We ran r2SCAN+U on CaV4O9 in P4/n (remark: the magnetic order is undecided) and found that its net magnetic moment μ is 0.0 μ_B/atom. We ran optB86b-vdW on Bi2GeTe4 in R-3m, rhombohedral and found that its net magnetic moment μ is 0.0 μ_B/atom. We ran HSE06+D3 on Cu2CdSnSeS3 in Cm, monoclinic and found that its net magnetic moment μ is 0.0 μ_B/atom. We ran HSE06 on Na2CdSn3O8 in R-3m, rhombohedral and found that its net magnetic moment μ is 0.0 μ_B/atom. When Hf3B3C in Cmcm, orthorhombic is calculated with PBEsol, the net magnetic moment μ is 0.0 μ_B/atom. When Sc3As2Se in Pmmn, orthorhombic is calculated with r2SCAN, the net magnetic moment μ is 0.0 μ_B/atom. When Nd2(CN2)3 in C2/m, monoclinic is calculated with r2SCAN+rVV10 (remark: 4f moments left out), the net magnetic moment μ is 0.0 μ_B/atom. When Ba8AgGa2 in C2/m, monoclinic is calculated with r2SCAN+rVV10 (remark: the magnetic order is undecided), the net magnetic moment μ is 0.3 μ_B/atom. When La4P3Se in Cmmm, orthorhombic is calculated with r2SCAN+rVV10, the net magnetic moment μ is 0.0 μ_B/atom. We ran r2SCAN+U on NbV2O6 in P1 and found that its net magnetic moment μ is 0.0 μ_B/atom. When Ga2Te3 in Cc, monoclinic is calculated with vdW-DF-cx, the net magnetic moment μ is 0.0 μ_B/atom. When Co3PtTe8 in C2/m, monoclinic is calculated with r2SCAN+rVV10, the net magnetic moment μ is 0.0 μ_B/atom. When Pr2MnTiO6 in P2_1/c, monoclinic is calculated with r2SCAN+U (remark: 4f moments left out), the net magnetic moment μ is 0.0 μ_B/atom. We ran r2SCAN+rVV10 on Ag2HgSnS4 in I-42m, tetragonal and found that its net magnetic moment μ is 0.0 μ_B/atom. When orthorhombic CaZrO3 in Pnma is calculated with PBE0, the net magnetic moment μ is 0.0 μ_B/atom. We ran HSE06 on CuAlSeS in I2_12_12_1, orthorhombic and found that its net magnetic moment μ is 0.0 μ_B/atom. When Lu2O2(O2) in C2/m, monoclinic is calculated with r2SCAN, the net magnetic moment μ is 0.0 μ_B/atom. We ran HSE06 on Sc6WO12 in R-3, rhombohedral and found that its net magnetic moment μ is 0.0 μ_B/atom. When RaCuZnF7 in P21/c is calculated with r2SCAN+U, the net magnetic moment μ is 0.0 μ_B/atom. We ran r2SCAN on Ca2CoTaO6 in P2_1/m, monoclinic and found that its net magnetic moment μ is 0.0 μ_B/atom. We ran r2SCAN on Y2AsO in R-3m and found that its net magnetic moment μ is 0.0 μ_B/atom. We ran r2SCAN on MgAg3In3 in R-3, rhombohedral and found that its net magnetic moment μ is 0.0 μ_B/atom. When Bi6NbO12 in R-3, rhombohedral is calculated with r2SCAN, the net magnetic moment μ is 0.0 μ_B/atom. When CuAsO4 in C2/c, monoclinic is calculated with r2SCAN, the net magnetic moment μ is 0.0 μ_B/atom. We ran r2SCAN on TaW in Cmmm and found that its net magnetic moment μ is 0.0 μ_B/atom. When ScRu3Al2 in P-3m1 is calculated with PBEsol, the net magnetic moment μ is 0.0 μ_B/atom. When beta-BiFeO3 in Pnma, orthorhombic is calculated with r2SCAN+U, the net magnetic moment μ is 0.0 μ_B/atom. Measurements on BiFeO3 (perovskite) find a saturation moment per atom of 0.01 μB (in a saturating field, 5 K, weak ferromagnetism of canted antiferromagnet, epitaxial film, SQUID magnetometry). We ran r2SCAN on K2Zn6O7 in Pnnm, orthorhombic and found that its net magnetic moment μ is 0.0 μ_B/atom. We ran r2SCAN on bixbyite Lu2O3 and found that its net magnetic moment μ is 0.0 μ_B/atom. We ran r2SCAN+U+rVV10 on CrNbO5 in P4/n, tetragonal and found that its net magnetic moment μ is 0.1 μ_B/atom. When HfNF in P21/c is calculated with r2SCAN, the net magnetic moment μ is 0.0 μ_B/atom. We ran r2SCAN+U on Mn(IO3)2 in P2_1, monoclinic and found that its net magnetic moment μ is 0.0 μ_B/atom.